DFT results

Within GGA-PBEsol, orthorhombic ordered SrHf0.5Ti0.5O3 (Pmm2) (+2.4% biaxial strain in the (001) plane, other dimensions held) is found to have a m_e* of 1.74 m₀.
TaVCN (R3m) (on the lattice of TaNbCN) was studied in rVV10, where its DOS within ~0.2 eV of E_F equals 0.508 states/eV per atom and its Fermi velocity averaged over the Fermi surface equals 3.994 10⁵ m/s.